GGA-PBE predicts that CdMn5Se6 in C2/m (remark: not the ground state) has a total magnetic moment per atom of 1.9 Bohr magnetons per atom.

GGA-PBEsol gives Ta4Co6RhCu in Cm, no. 8 a total magnetic moment per atom of 0.2 Bohr magnetons per atom.

GGA-PBEsol gives La2RuAlO6 in R-3, no. 148 a total magnetic moment per atom of 0.1 Bohr magnetons per atom.

GGA-PBEsol predicts that Ca3ZrOsO7 in I4mm, no. 107 has a total magnetic moment per atom of 0.0 Bohr magnetons per atom.